Formula, Space group, Theory, Lowest optical phonon frequency at Γ (imaginary shown as negative) [cm^-1], Average ε∞, Isotropically averaged refractive index n(λ → ∞)
Li3BrI2, Imm2, GGA-PBEsol, 36.44, 3.178, 1.783